* Tl2H2Se (C2/m): hybrid DFT (HSE06) calculated smallest direct band-gap energy E_g,dir 1.95 eV, bandgap calculated with spin–orbit coupling (SOC) 1.10 eV, calculated E_g^dir (with SOC) 1.79 eV
* F6IrTl (R-3, rhombohedral): hybrid DFT (HSE06) calculated smallest direct band-gap energy E_g,dir 1.70 eV
* orthorhombic BaCl2 (Pnma, orthorhombic): hybrid DFT (HSE06) calculated smallest direct band-gap energy E_g,dir 6.29 eV, bandgap calculated with spin–orbit coupling (SOC) 6.24 eV
* La3N4Y (P2/c, monoclinic): hybrid DFT (HSE06) calculated smallest direct band-gap energy E_g,dir 0.86 eV, bandgap calculated with spin–orbit coupling (SOC) 0.77 eV
* Nb2Ni3S8 (Pbam, orthorhombic): hybrid DFT (HSE06) calculated smallest direct band-gap energy E_g,dir 1.05 eV, bandgap calculated with spin–orbit coupling (SOC) 0.83 eV
* Rb2YAcO4 (P2/m): hybrid DFT (HSE06) calculated smallest direct band-gap energy E_g,dir 4.25 eV, bandgap calculated with spin–orbit coupling (SOC) 3.94 eV, calculated E_g^dir (with SOC) 4.04 eV
* C26H34N4O10 (P-1): hybrid DFT (HSE06) calculated smallest direct band-gap energy E_g,dir 4.08 eV, bandgap calculated with spin–orbit coupling (SOC) 4.06 eV
* Al3BC (P63/mmc, hexagonal): GW (G₀W₀@r²SCAN) calculated smallest direct band-gap energy E_g,dir 2.37 eV, Z(VBM) 0.78, Z(CBM) 0.80
* Cl7CsK2Sr2 (C2/m, monoclinic): hybrid DFT (HSE06) calculated smallest direct band-gap energy E_g,dir 6.08 eV, bandgap calculated with spin–orbit coupling (SOC) 5.97 eV
* Br6CrLi2Tl (R3, rhombohedral): hybrid DFT (HSE06) calculated smallest direct band-gap energy E_g,dir 2.42 eV, bandgap calculated with spin–orbit coupling (SOC) 2.23 eV
* C6H10Cl6N4Sn (P21/c, monoclinic): hybrid DFT (HSE06) calculated smallest direct band-gap energy E_g,dir 3.89 eV, bandgap calculated with spin–orbit coupling (SOC) 3.89 eV, calculated E_g^dir (with SOC) 3.89 eV
* CaP4Sr2 (Fdd2, orthorhombic): GW (G₀W₀@r²SCAN) calculated smallest direct band-gap energy E_g,dir 1.88 eV, Z(VBM) 0.75, Z(CBM) 0.77, bandgap calculated with spin–orbit coupling (SOC) 1.72 eV, calculated E_g^dir (with SOC) 1.88 eV